At the harmonic transition-state theory on RPBE//rev-vdW-DF2 level, Al–CH3CH(CH2)CH3 bond cleavage in Al(CH3CH(CH2)CH3)(Cp)* to give Al(Cp)* and CH3CH(CH2)CH3* on the Al/Ir-terminated (110) surface of IrAl (remark: no saddle, as the path falls straight to the products) shows a log10 k_fwd (s⁻¹) at 200 °C of 2.1, a log10 k_fwd (s⁻¹) at 300 °C of 4.2, a log10 k_fwd (s⁻¹) at 400 °C of 5.6 and a log10 of the reverse reaction rate per site in s⁻¹ at unit coverages and 300 °C of 1.8.

According to harmonic transition-state theory on optB88-vdW//rev-vdW-DF2, CHC* dissociation into CH* and C* on Ru(10-11) (remark: the same calculation in rev-vdW-DF2 missed its lab check on barriers) has a log10 k_fwd (s⁻¹) at 200 °C of 7.0, a log10 k_fwd (s⁻¹) at 300 °C of 8.0, a log10 k_fwd (s⁻¹) at 400 °C of 8.8 and a log10 of the reverse reaction rate per site in s⁻¹ at unit coverages and 300 °C of -0.6.

At the harmonic transition-state theory on optB88-vdW//rev-vdW-DF2 level, *CNH2 → *NH2 + *C on δ-Ni2Si(100) (Ni-terminated, cell axes b < a < c) (remark: the same calculation in rev-vdW-DF2 missed its lab check on barriers; the surface itself rearranges) shows a log10 k_fwd (s⁻¹) at 200 °C of 1.0, a log10 k_fwd (s⁻¹) at 300 °C of 3.1, a log10 k_fwd (s⁻¹) at 400 °C of 4.6 and a log10 of the reverse reaction rate per site in s⁻¹ at unit coverages and 300 °C of 2.5.

At the harmonic transition-state theory on RPBE//rev-vdW-DF2 level, the bimolecular surface reaction of CH3CH2OH and N(CH3)2 adsorbates to HN(CH3)2 and CH3CH2O adsorbates on the (110) face of molybdenum shows a log10 of the forward rate constant in s⁻¹ at 200 °C, per site at unit coverages of 7.9, a log10 of the forward rate constant in s⁻¹ at 300 °C, per site at unit coverages of 8.7, a log10 of the forward rate constant in s⁻¹ at 400 °C, per site at unit coverages of 9.3 and a log10 of the reverse reaction rate per site in s⁻¹ at unit coverages and 300 °C of 1.2.